Simulation summary

PBEsol run on W [Im-3m], solute Sn on the (110) surface, unreconstructed, with the step along [1-11], on the vicinal (5 4 -1) surface with terraces 11.6 Å wide, one Sn per 8.2 Å of step, with Sn in place of a step-edge W atom finished: height relative to the unrelaxed step edge = 0.27 Å, lateral offset from the unrelaxed step edge toward the lower terrace = 0.12 Å, closest Sn-W contact = 2.78 Å
PBEsol run on molybdenum (Mo) [No. 229], gallium as a solute on the (110) face, unreconstructed vicinal (5 4 1̄) surface, steps along [11̄1], terrace width 11.5 Å, one Ga per 8.1 Å of step length, Ga substituting for a step-edge Mo atom finished: height relative to the unrelaxed step edge = -0.05 Å, lateral offset from the unrelaxed step edge toward the lower terrace = -0.05 Å, closest Ga-Mo contact = 2.69 Å
PBEsol run on ruthenium (Ru) [No. 194], atomic Br_ads on the (0001) face, (011̄9) vicinal, no reconstruction, terraces averaging 10.5 Å in width separated by alternating A- and B-type steps, coverage of one Br per 8.1 Å of step, Br adsorbed at the close-packed A-step with a square microfacet, binding to 2 Ru in the edge row and 2 Ru at the bottom of the step finished: height relative to the unrelaxed step edge = 0.40 Å, lateral offset from the unrelaxed step edge toward the lower terrace = 1.92 Å, closest Br-Ru contact = 2.54 Å
PBEsol run on copper (Cu) [No. 225], magnesium as a solute on the (111) face, surface: vicinal (332) (unreconstructed), step: B (close-packed, triangular microfacet), terrace width: 11.7 Å, coverage: 1 Mg/7.6 Å of step, configuration: step-attached adatom finished: height relative to the unrelaxed step edge = 0.04 Å, lateral offset from the unrelaxed step edge toward the lower terrace = 2.30 Å, closest Mg-Cu contact = 2.59 Å